the transition state of the gas-phase protolysis TaH3Cp2 + N2H4 → TaH2(NH2NH)Cp2 + H2 (on the S = 0 spin surface) was studied in ωB97X-D3(BJ), where its Ta-H distance (breaking bond) equals 2.33 Å, its Ta-H Mayer bond order (breaking bond) equals 0.80, its H-N distance (breaking bond) equals 1.05 Å, its H-N Mayer bond order (breaking bond) equals 0.82, its Ta-N distance (forming bond) equals 2.28 Å and its Ta-N Mayer bond order (forming bond) equals 0.52.